Q: What does HISS give for a substitutional magnesium impurity in diamond cubic elemental silicon [No. 227] (total spin moment of 2 μB in the 0 charge state and 1 μB in the -1 charge state) (remark: the spin is unsure; such values missed their lab check)?
A: The relaxation energy (charge 0, from the geometry of charge -1) is 0.17 eV, the Huang Rhys factor (charge 0, from the geometry of charge -1) is 6.4, the effective phonon energy (charge 0, along the 0/-1 configuration coordinate) is 26 meV, the relaxation energy (charge -1, from the geometry of charge 0) is 0.17 eV, the Huang Rhys factor (charge -1, from the geometry of charge 0) is 5.8 and the effective phonon energy (charge -1, along the 0/-1 configuration coordinate) is 29 meV.

Q: What does HSE06 give for the oxygen-vacancy pair (O_N–V_Ga) in wurtzite gallium(III) nitride [No. 186] (charge +1, spin 3/2, about Cs symmetry, nucleus: Ga with 4 N at 1.93 to 1.94 Å, 1.94 Å from the atom with the most spin, mean of 2 alike) (remark: a state with opposed spins is lower; the ground state is unsure; the isotropic part lacks core polarization)?
A: The principal ⁶⁹Ga hyperfine value (smallest in size) is -30.6 MHz, the principal ⁶⁹Ga hyperfine value (middle in size) is -33.3 MHz and the principal ⁶⁹Ga hyperfine value (largest in size) is -34.3 MHz.

Q: What does r2SCAN+rVV10 on rescaled r2SCAN geometries give for F at a vacancy trap on the Al sublattice of PtAl2 (platinum dialuminide) [No. 225] (F with 2 Al neighbors, one Pt vacates its site to form the antisite Pt_Al, incl. vacancy formation, μ_F from the HF/H2 couple, μ_Al from pure Al) (remark: not checked against measurements)?
A: The solution energy (without zero-point energy) is 2.42 eV and the solution energy (with zero-point energy from r2SCAN) is 2.35 eV.

Q: What does r2SCAN+rVV10//rev-vdW-DF2 give for the reaction AlH2Cl* → AlHCl* + H* on Mo(110) (remark: this method puts whole depositions too far uphill)?
A: The reaction energy (each species adsorbed separately) is -0.28 eV.

Q: What does r2SCAN-D4//ωB97X-D3(BJ) give for the gas-phase dissociative ionization e⁻ + AsH(OMe) → As(OMe) + H⁺ + 2 e⁻ (remark: not checked against measurements)?
A: The thermochemical threshold energy at 0 K is 16.44 eV.

Q: What does rev-vdW-DF2 give for CH2C* → CHC* + H* on Si-terminated HfSi(210) (b < c < a) (remark: not checked against measurements)?
A: The reaction energy (each species adsorbed separately) is 0.57 eV.

Task: estimate the transition-state theory on optB88-vdW//r2SCAN+rVV10 result for methoxo(methyl)bis(methylcyclopentadienyl)hafnium adsorbed on a full inhibitor layer of butylphosphonic acid (bound by BuPO3H2 → PC4H10O3* + ½ H2; 5.7 per nm²), less one molecule per cell, on bare Ru(0001) (1.57 nm² cell) (remark: not checked against measurements; the reference layer relaxed to a lower form; with estimated vibrations).
Answer: Arrhenius activation energy of molecular desorption (250 °C) 0.97 eV, log10 of the rate constant of molecular desorption in s⁻¹ (150 °C) 7.1, log10 of the rate constant of molecular desorption in s⁻¹ (250 °C) 9.4 and log10 of the rate constant of molecular desorption in s⁻¹ (350 °C) 10.9

Q: What does ωB97M-V//ωB97X-D3(BJ) give for the gas-phase dissociative ionization e⁻ + SeEtF → SeF + C2H5⁺ + 2 e⁻ (remark: not checked against measurements)?
A: The thermochemical threshold energy at 0 K is 10.66 eV.

Q: What does harmonic transition-state theory on r2SCAN+rVV10//rev-vdW-DF2 give for the surface reaction Co(CO)2(NO)_ads → Co(CO)2_ads + NO_ads at the Al/Co-terminated (110) surface of CoAl (remark: the same calculation in rev-vdW-DF2 missed its lab check on barriers; the energy of spin polarization is rev-vdW-DF2's; the slab's lower magnetic state isn't used)?
A: The log10 of the forward rate constant in s⁻¹ (200 °C) is 3.8, the log10 of the forward rate constant in s⁻¹ (300 °C) is 5.3, the log10 of the forward rate constant in s⁻¹ (400 °C) is 6.3 and the log10 of the backward rate constant in s⁻¹ (300 °C, per site at unit coverages) is 4.6.

Q: What does vdW-DF2 give for CH3F adsorbed on the clean Rh(111) surface (1.01 intact molecules per nm²) (remark: the same calculation in r2SCAN+rVV10 missed its lab check)?
A: The adsorption energy (negative if bound) is -0.25 eV.

Q: What does r2SCAN give for the (310) twin boundary of NiSi with the MnP structure (remark: not checked against measurements)?
A: The grain boundary energy is 0.884 J/m² and the excess volume per area is 0.10 Å.

Q: What does DD-RSH-CAM give for a zinc interstitial in alpha-quartz silicon dioxide [No. 154] (remark: a lower state may be missing; the host's gap may be too wide; this method missed its lab check)?
A: The transition level above valence band (+2/+1) is 6.89 eV, the transition level below conduction band (+2/+1) is 4.04 eV, the transition level above valence band (+1/0) is 7.19 eV, the transition level below conduction band (+1/0) is 3.74 eV, the transition level above valence band (0/-2) is 9.21 eV and the transition level below conduction band (0/-2) is 1.72 eV.

Task: estimate the CCSD(T)//ωB97X-D3(BJ) result for the gas-phase ion-pair formation e⁻ + PdCp → Pd⁺ + Cp⁻ + e⁻ (remark: not checked against measurements; a structure keeps a stray imaginary mode).
Answer: thermochemical threshold energy at 0 K 8.40 eV

Q: What does HSE06+rVV10 on r2SCAN+rVV10 geometries give for Mn/1H-MoTe2 monolayer with one upper-face Te monovacancy (one Mn atom, no substrate) (remark: the same calculation in r2SCAN+rVV10 missed its lab check)?
A: The binding energy (at its deepest site, against the free atom, positive if bound) is 3.72 eV and the energy relative to an adatom on the pristine sheet (at its deepest site) is -3.01 eV.

Task: estimate the ωB97M-V without VV10//ωB97X-D3(BJ) result for gaseous TiCl3(SMe) (name: trichloro(methanethiolato)titanium) (remark: not checked against measurements).
Answer: mean static electronic polarizability 17.0 Å³

Q: What does LC-ωPBE-D3(BJ)/SMD//B3LYP-D4 give for the wet-chemical oxidation of the Si-C bond in a SiOCH low-k dielectric (Si(OSiH3)3-CH3 cluster) by aqueous H2SO5 (3 further explicit waters, etchant at 1 mol/L, its parts already together, an alternative to the lowest path found, one-step oxidation) (remark: this method missed its lab check)?
A: The Gibbs energy barrier at 25 °C (largest rise from the reactants or any minimum reached first) is 205.9 kJ/mol.

Q: What does HSE06-D3//r2SCAN+rVV10 give for MeOH adsorbed on β-Si3N4(0001) with 6.0 OH and 6.0 NH per nm² (0.67 intact molecules per nm²) (remark: not checked against measurements; the surface is metastable, as it has a lower form)?
A: The adsorption energy (negative if bound) is -0.67 eV.

Task: estimate the transition-state theory on optB88-vdW//r2SCAN+rVV10 result for the reaction [C5H7O2]* + Ru(PhEt)(Et-chd) → [C5H7O2]Ru(PhEt)* + Et-chd (Ru(PhEt)(Et-chd) = (1-ethyl-1,4-cyclohexadiene)(ethylbenzene)ruthenium) at a full inhibitor layer of acetylacetone (enol) (bound by Hacac → C5H7O2* + ½ H2; 3.4 per nm²) on bare TiN(100) (1.78 nm² cell, gas at 10 Pa) (remark: not checked against measurements; from a constrained structure, not a true saddle; with estimated vibrations).
Answer: Arrhenius activation energy of the reaction from the adsorbed state (250 °C) 5.18 eV, log10 of the rate constant of the reaction from the adsorbed state in s⁻¹ (250 °C) -36.0 and log10 of the reaction probability per collision (250 °C) -47.7

Task: estimate the r2SCAN result for an O atom (bonded to 1 In and 2 Ga; 3.75 Å from the defect) at an O vacancy (charge +2; the missing O was bonded to 1 In and 2 Ga; nearest metals Ga at 1.9 Å, Ga at 2.0 Å, In at 2.6 Å, In at 3.0 Å and Zn at 3.5 Å) in amorphous InGaZnO4 of low density (5.24 g/cm³) (remark: such values missed their lab check; a learned potential made the glass).
Answer: quadrupole coupling C_Q of ¹⁷O 5.46 MHz and field-gradient asymmetry η 0.33

Task: estimate the RPBE ΔSCF on r2SCAN+rVV10 geometries result for a C atom (in C2H6N; bonded to 3 H and N; one of 2 alike) of the adsorbed product of the step Ti(NMe2)4 → Ti(NMe2)3* + NMe2* on Cu(111) (clean surface) (surface concentration Γ = 1.14 nm⁻²) (remark: not checked against measurements; the product may have lower forms).
Answer: core-level C 1s binding-energy shift (relative to C bonded to 3 H and N in gaseous Ti(NMe2)4, after adding the adsorbate-free surface's work function) -1.05 eV

Q: What does PBE0-D3(BJ)/SMD//B3LYP-D4 with no outer waters give for the aqueous conversion of [Bi(H3SiO4)(H2O)7]²⁺ (dodecahedral, singlet, ligand bound by 1 O, protonated at O ×3) to [Bi(H3SiO4)(H2O)6]²⁺ (pentagonal bipyramidal, singlet, ligand bound by 1 O, protonated at O ×3) (balanced by liquid water; ligand, in any protonation state: silicate) (remark: not checked against measurements)?
A: The standard Gibbs energy change at 25 °C is 3.1 kJ/mol.

Task: estimate the r2SCAN + transition-state theory with r2SCAN vibrations result for a copper vacancy in CuAl [No. 12] (beta = 125°) (remark: this method missed its lab check on diffusion in compounds).
Answer: log10 of the defect's own diffusion coefficient in cm²/s at 300 °C (along a) -13.3

Q: What does PBEsol give for a supported W_3 cluster on hydroxylated α-Al2O3(0001) at a bridging-OH density of 15.3 nm⁻² (best structure from the search, no reaction with the substrate) (remark: the same calculation in r2SCAN+rVV10 missed its lab check; may include a change of the surface itself; rests on an intact structure that is metastable against reacting with the surface)?
A: The energy to detach one atom as an isolated adatom is 5.25 eV.

Q: What does r2SCAN give for the Ti-terminated rock-salt TiN(111) / MnP-type NiSi(010) junction (stack order bottom → top, 15:4 coincidence-lattice match, strained by at most 3%, twist angle 6° between consecutive crystals' close-packed rows) (remark: an idealized interface)?
A: The interlayer spacing (between the lower TiN and the upper NiSi) is 2.17 Å, the shortest N-Si distance (between the lower TiN and the upper NiSi) is 3.31 Å, the shortest N-Ni distance (between the lower TiN and the upper NiSi) is 3.27 Å, the shortest Ti-Si distance (between the lower TiN and the upper NiSi) is 2.53 Å and the shortest Ti-Ni distance (between the lower TiN and the upper NiSi) is 2.41 Å.